DFT results

According to r²SCAN, BaAgBr₃ (No. 12) has a ρ of 4.718 g/cm³, an average nearest-neighbour interatomic distance of 2.802 Å, an a-axis length of 14.39 Å, a unit cell dimension b of 9.965 Å, a lattice parameter c of 4.761 Å and an angle between the a and c axes of the conventional cell of 90.16 °.

According to r²SCAN, W₈NbMo (No. 2) has a ρ of 17.17 g/cm³, an average nearest-neighbour interatomic distance of 2.739 Å, an a-axis length of 5.272 Å, a unit cell dimension b of 5.273 Å, a lattice parameter c of 6.350 Å and a mean separation ⟨d⟩ between molybdenum and its 8 closest neighbors of 2.754 Å.

When Na2O (Fm-3m) is measured, the density is 2.39 g/cm³ (298 K). According to r²SCAN, Na₂O (No. 62) has a ρ of 2.676 g/cm³, an average nearest-neighbour interatomic distance of 2.333 Å, an a-axis length of 6.014 Å, a unit cell dimension b of 3.656 Å, a lattice parameter c of 6.996 Å and a mean radius of the first coordination shell around the sodium site of 2.374 Å.

At the HSE level, BeB2C2 (Pnnm) shows a ρ of 2.441 g/cm³, an average nearest-neighbour interatomic distance of 1.649 Å, an a-axis length of 4.608 Å, a unit cell dimension b of 6.029 Å, a lattice parameter c of 2.677 Å and an average distance from the Be site to its 12 nearest neighbors of 2.156 Å.

According to r²SCAN, LaCuGa₂ (No. 166) has a ρ of 6.823 g/cm³, an average nearest-neighbour interatomic distance of 2.676 Å, an a-axis length of 4.182 Å, a lattice parameter c of 16.48 Å and an average distance from the Cu site to its 6 nearest neighbors of 2.512 Å.

At the r²SCAN level, V4MoC4 (I4/m) shows a ρ of 6.410 g/cm³, an average nearest-neighbour interatomic distance of 1.985 Å, an a-axis length of 6.604 Å, a lattice parameter c of 4.131 Å and an average distance from the V site to its 5 nearest neighbors of 2.052 Å.

According to r²SCAN, BaAl₂SiSe₆ (No. 1) has a ρ of 4.286 g/cm³, an average nearest-neighbour interatomic distance of 2.433 Å, an a-axis length of 6.463 Å, a unit cell dimension b of 6.570 Å, a lattice parameter c of 6.714 Å and a mean separation ⟨d⟩ between aluminum and its 4 closest neighbors of 2.392 Å.

At the r²SCAN level, W2CoCu (Pmm2) shows a ρ of 15.37 g/cm³, an average nearest-neighbour interatomic distance of 2.601 Å, an a-axis length of 2.651 Å, a unit cell dimension b of 4.295 Å, a lattice parameter c of 4.650 Å and an average distance from the Cu site to its 12 nearest neighbors of 2.646 Å.

According to r²SCAN, SrNiAuCd (No. 160) has a ρ of 8.069 g/cm³, an average nearest-neighbour interatomic distance of 2.730 Å, an a-axis length of 4.540 Å, a lattice parameter c of 15.76 Å and an average distance from the Cd site to its 6 nearest neighbors of 2.683 Å.

According to r²SCAN, Ba₃Sr₃P₃ICl₂ (No. 8) has a ρ of 3.860 g/cm³, an average nearest-neighbour interatomic distance of 3.112 Å, an a-axis length of 7.932 Å, a unit cell dimension b of 13.74 Å, a lattice parameter c of 8.069 Å and an angle between the a and c axes of the conventional cell of 109.1 °.

At the r²SCAN level, KTlO₂ (No. 164) shows a ρ of 7.140 g/cm³, an average nearest-neighbour interatomic distance of 2.436 Å, an a-axis length of 3.404 Å, a lattice parameter c of 6.385 Å and an average distance from the Tl site to its 6 nearest neighbors of 2.325 Å.

According to r²SCAN, Zr₄Nb₃ (No. 139) has a ρ of 7.389 g/cm³, an average nearest-neighbour interatomic distance of 2.962 Å, an a-axis length of 3.461 Å, a lattice parameter c of 24.15 Å and an average distance from the Zr site to its 8 nearest neighbors of 3.018 Å.

According to r²SCAN, ZrMo₃CN (No. 44) has a ρ of 8.671 g/cm³, an average nearest-neighbour interatomic distance of 2.127 Å, an a-axis length of 4.319 Å, a unit cell dimension b of 4.385 Å, a lattice parameter c of 8.193 Å and an average distance from the Zr site to its 3 nearest neighbors of 2.213 Å.

According to GGA-PBEsol, CaNiGa₆ (No. 123) has a ρ of 6.164 g/cm³, an average nearest-neighbour interatomic distance of 2.535 Å, an a-axis length of 4.161 Å and an average distance from the Ni site to its 8 nearest neighbors of 2.461 Å.

At the r²SCAN level, ZnIn₄As₄Se (No. 160) shows a ρ of 5.457 g/cm³, an average nearest-neighbour interatomic distance of 2.577 Å, an a-axis length of 4.277 Å, a lattice parameter c of 52.06 Å and an average distance from the Zn site to its 4 nearest neighbors of 2.548 Å.

According to GGA-PBEsol, Cs₂PuBrCl₅ (No. 8) has a ρ of 4.369 g/cm³, an average nearest-neighbour interatomic distance of 2.832 Å, an a-axis length of 12.91 Å, a unit cell dimension b of 7.412 Å, a lattice parameter c of 6.091 Å and an angle between the a and c axes of the conventional cell of 90.75 °.

According to r2SCAN+D3(BJ), InAl2Se3 (C2/m) has a ρ of 4.198 g/cm³, an average nearest-neighbour interatomic distance of 2.462 Å, an a-axis length of 17.47 Å, a unit cell dimension b of 3.803 Å, a lattice parameter c of 9.979 Å and an angle between the a and c axes of the conventional cell of 104.5 °.

At the r²SCAN level, BeCd6SeTe6 (R3m) shows a ρ of 5.538 g/cm³, an average nearest-neighbour interatomic distance of 2.729 Å, an a-axis length of 4.513 Å, a lattice parameter c of 77.92 Å and an average distance from the Be site to its 4 nearest neighbors of 2.595 Å.

At the r²SCAN level, MnCo₂Pb₃ (No. 65) shows a ρ of 10.53 g/cm³, an average nearest-neighbour interatomic distance of 2.788 Å, an a-axis length of 5.548 Å, a unit cell dimension b of 9.519 Å, a lattice parameter c of 4.747 Å and an average distance from the Pb site to its 6 nearest neighbors of 2.826 Å.

According to r²SCAN, Al3BAs3Sb (P3m1) has a ρ of 4.104 g/cm³, an average nearest-neighbour interatomic distance of 2.389 Å, an a-axis length of 3.943 Å, a lattice parameter c of 13.17 Å and an average distance from the As site to its 4 nearest neighbors of 2.423 Å.

According to r²SCAN, VGe₂ (No. 139) has a ρ of 7.502 g/cm³, an average nearest-neighbour interatomic distance of 2.637 Å, an a-axis length of 3.260 Å, a lattice parameter c of 8.175 Å and an average distance from the V site to its 10 nearest neighbors of 2.677 Å.

According to r²SCAN, NaMgBN₂ (No. 119) has a ρ of 1.945 g/cm³, an average nearest-neighbour interatomic distance of 1.691 Å, an a-axis length of 4.071 Å, a lattice parameter c of 8.869 Å and an average distance from the Na site to its 4 nearest neighbors of 2.217 Å.

According to r²SCAN, K₂HfBrI₅ (No. 107) has a ρ of 4.292 g/cm³, an average nearest-neighbour interatomic distance of 3.049 Å, an a-axis length of 8.244 Å, a lattice parameter c of 11.06 Å and an average distance from the K site to its 12 nearest neighbors of 4.053 Å.

At the r²SCAN level, Al₂LaCu (No. 216) shows a ρ of 5.372 g/cm³, an average nearest-neighbour interatomic distance of 2.953 Å, an a-axis length of 6.819 Å and an average distance from the Al site to its 8 nearest neighbors of 2.953 Å.

At the r²SCAN level, CdSc₂Ag (No. 123) shows a ρ of 6.165 g/cm³, an average nearest-neighbour interatomic distance of 2.980 Å, an a-axis length of 3.427 Å, a lattice parameter c of 7.113 Å and an average distance from the Sc site to its 14 nearest neighbors of 3.205 Å.

As measured, NbIr (L1_0, P4/mmm) has a density of 15.2 g/cm³. According to r²SCAN, NbIr (P2/m) has a ρ of 14.89 g/cm³, an average nearest-neighbour interatomic distance of 2.760 Å, an a-axis length of 4.879 Å, a unit cell dimension b of 2.844 Å, a lattice parameter c of 7.112 Å and an angle between the a and c axes of the conventional cell of 104.8 °.

According to HSE, NbIrPb (No. 216) has a ρ of 13.35 g/cm³, an average nearest-neighbour interatomic distance of 2.709 Å, an a-axis length of 6.257 Å and an average distance from the Pb site to its 4 nearest neighbors of 2.709 Å.

According to HSE, AuAlO₂ (No. 33) has a ρ of 7.632 g/cm³, an average nearest-neighbour interatomic distance of 1.842 Å, an a-axis length of 6.034 Å, a unit cell dimension b of 6.386 Å, a lattice parameter c of 5.781 Å and an average distance from the Au site to its 4 nearest neighbors of 2.460 Å.

According to r²SCAN, HfNb₃AuIn (No. 1) has a ρ of 11.28 g/cm³, an average nearest-neighbour interatomic distance of 2.849 Å, an a-axis length of 5.732 Å, a unit cell dimension b of 5.739 Å, a lattice parameter c of 7.263 Å and an average distance from the Au site to its 14 nearest neighbors of 3.120 Å.

According to HSE, Sr₂CaIn₂As₄ (No. 12) has a ρ of 4.647 g/cm³, an average nearest-neighbour interatomic distance of 2.758 Å, an a-axis length of 14.53 Å, a unit cell dimension b of 4.310 Å, a lattice parameter c of 11.07 Å and an angle between the a and c axes of the conventional cell of 129.9 °.

At the HSE level, BaMgSeS (No. 25) shows a ρ of 4.172 g/cm³, an average nearest-neighbour interatomic distance of 2.705 Å, an a-axis length of 4.315 Å, a unit cell dimension b of 5.173 Å, a lattice parameter c of 9.722 Å and an average S nearest-neighbor distance of 2.548 Å.

Experimentally, GaSb (F-43m) has a density of 5.619 g/cm³ (single crystal, 293 K). At the r²SCAN level, GaSb (Fm-3m) shows a ρ of 6.727 g/cm³, an average nearest-neighbour interatomic distance of 2.870 Å, an a-axis length of 5.740 Å and an average distance from the Sb site to its 6 nearest neighbors of 2.870 Å.